DFT results

* BaYPt₂ (space group #123), (110) slab, 10.1 Å film: DFT-PBEsol surface energy 0.79 J/m²
* ordered Hg₀.₂₅Zn₀.₇₅Te (space group #8), (010) slab, 8.7 Å film: PBEsol+D3(BJ) (remark: doubtful: it includes the strain energy of another functional's geometry) surface energy 0.53 J/m²
* Hg3Se2Te (space group Cc), (010) surface, 20.0 Å film: DFT-r2SCAN surface energy 0.16 J/m²
* Au₅Cu₆Zn (space group #71), (001) slab, 11.8 Å film: DFT-HSE06 (remark: doubtful: it includes the strain energy of another functional's geometry) surface energy 1.13 J/m²
* Sc₃RhNi₂Sn₃ (space group #189), (10-10) slab, 18.8 Å film: PET-OMat-S (machine-learned potential) surface energy 1.39 J/m²
* V₃Cu (space group #65), (010) slab, 5.8 Å film: DFT-PBEsol surface energy 2.57 J/m²
* Ta₄PtNi (space group #124), (101) slab, 3.9 Å film: DFT-PBEsol surface energy 2.81 J/m²
* CsCl-type ScIr, (110) slab, 11.3 Å film: DFT-HSE06 (remark: doubtful: it includes the strain energy of another functional's geometry) surface energy 2.14 J/m²
* In₂GaP₂Sb (space group #119), (100) slab, 8.4 Å film: DFT (LDA) (remark: doubtful: it includes the strain energy of another functional's geometry) surface energy 0.63 J/m²
* Rh₃CoGa₄ (space group #123), (110) slab, 4.2 Å film: DFT-r2SCAN surface energy 1.56 J/m²
* LaSbO₄ (space group #15), (001) slab, 4.1 Å film: DFT-HSE06 surface energy 0.73 J/m²
* half-Heusler ZrNiGe (space group #216), (110) slab, 10.3 Å film: DFT-HSE06 (remark: doubtful: it includes the strain energy of another functional's geometry) surface energy 2.32 J/m²
* BaAsF (space group #12), (010) slab, 4.5 Å film: rev-vdW-DF2 (remark: doubtful: it includes the strain energy of another functional's geometry) surface energy 0.47 J/m²
* hexagonal perovskite RbCoCl₃, (11-20) slab, 6.9 Å film: DFT-r2SCAN surface energy 0.18 J/m²
* MgCdSSe (space group Cm), (010) surface, 10.4 Å film: r²SCAN+D4 surface energy 0.54 J/m²
* Co₄Ni₅ (space group #139), (001) slab, 6.9 Å film: DFT-r2SCAN surface energy 2.51 J/m²
* ZrNbNiP (space group P21/m), (010) surface, 5.3 Å film: DFT-PBEsol surface energy 2.49 J/m²
* TaTcIrAl (space group #216), (110) slab, 10.9 Å film: HSE12s (remark: doubtful: it includes the strain energy of another functional's geometry) surface energy 3.25 J/m²
* Ti₃InN (space group #12), (100) slab, 4.4 Å film: WC (remark: doubtful: it includes the strain energy of another functional's geometry) surface energy 1.77 J/m²
* Ta₃W₂Mo (space group #156), (11-20) slab, 6.8 Å film: EAM (force field) surface energy 2.23 J/m²
* Cu₄Zn₃Al₂ (space group #164), (10-10) slab, 3.6 Å film: DFT (LDA) (remark: doubtful: it includes the strain energy of another functional's geometry) surface energy 1.60 J/m²
* MgTi₃O₆ (space group #148), (11-20) slab, 10.3 Å film: DFT (LDA) (remark: doubtful: it includes the strain energy of another functional's geometry) surface energy 1.60 J/m²
* Sr₂PtZn (space group #11), (100) slab, 11.5 Å film: vdW-DF2 (remark: doubtful: it includes the strain energy of another functional's geometry) surface energy 0.43 J/m²
* SrAgAl₂Si (space group #44), (010) slab, 8.8 Å film: PET-MAD-S 1.6 (machine-learned potential) surface energy 0.96 J/m²
* Au₅Zn₄Ge (space group #123), (110) slab, 6.8 Å film: DFT-HSE06 (remark: doubtful: it includes the strain energy of another functional's geometry) surface energy 0.67 J/m²
* MoRuAl (space group #107), (110) slab, 8.3 Å film: DFT-PBEsol surface energy 2.65 J/m²
* TbH2O2Cl (space group P21/m), (010) surface, 5.4 Å film: DFT-PBEsol (remark: not the ground state) surface energy 0.60 J/m²
* Mg₂LaPt (space group #63), (010) slab, 5.2 Å film: DFT-r2SCAN surface energy 0.86 J/m²
* Y₃Co (space group #62), (001) slab, 12.3 Å film: DFT-HSE06 (remark: doubtful: it includes the strain energy of another functional's geometry) surface energy 1.16 J/m²
* SrCa₂Ga₂ (space group #139), (100) slab, 9.7 Å film: DFT-r2SCAN surface energy 0.54 J/m²
* Cu3SbTe4 (space group I-42m), (100) surface, 15.1 Å film: DFT-HSE06 (remark: doubtful: it includes the strain energy of another functional's geometry) surface energy 0.47 J/m²
* CuPtSb (space group #64), (001) slab, 6.4 Å film: DFT (LDA) (remark: doubtful: it includes the strain energy of another functional's geometry) surface energy 1.76 J/m²